Computed values

According to HSE06, a (001) film of GaPdSc (thickness ~8 Å, Al replacing the outermost Ga atoms) has a calculated band gap of 0.0 eV.
According to PET-MAD-S 1.6 (machine-learned potential), AgAl3(100) in P4/nmm (d_slab = 8.6 Å) has a surface energy of 1.1 J/m2.
At the r2SCAN+rVV10 level, Pd2Pt7 in P-31m shows a formation energy of 0.0 eV/atom.
According to PBEsol, AtBaH2 in Cm has a calculated widest gap near the Fermi level of 2.693 eV and a calculated gap between filled and empty levels of 2.693 eV.
According to PBEsol, the (11-20) surface of Ge6SiC in R3m (3.8 Å film) has an electron affinity of 4.4 eV.
At the BLYP level, a substitutional indium impurity at the magnesium site in AlMgZr6 in P4/mmm (site fraction 1/4) shows a density of states within about 0.4 eV of the Fermi level of 0.965 states/eV per atom.
At the OFR2 level, a substitutional iron impurity at the copper site in Cu2Hf3Zn3 in P-62m (site fraction 1/6) shows a density of states within about 0.4 eV of the Fermi level of 0.714 states/eV per atom.
At the r2SCAN+D3(BJ) level, AgSb3(11-20) in R-3m (d_slab = 12.6 Å) shows a work function of 4.5 eV.